compound, system, functional, remark, shortest distance from the molecule's Al to the surface's O [Å], height of the precursor's Al above the undisturbed layer's top heavy atom [Å], net Bader charge of the adsorbed molecule [e]
amorphous SiO2 with 4.1 OH per nm², "hydridodimethylaluminium adsorbed on a full inhibitor layer of (dimethylamino)trimethylsilane (bound by SiMe3(NMe2) + H* → SiC3H9* + C2H7N; 2.8 per nm²), 1.45 nm² cell", r2SCAN+rVV10, one patch of a glass that a learned potential made; the slab has a lower form, 2.04, -2.0, 0.08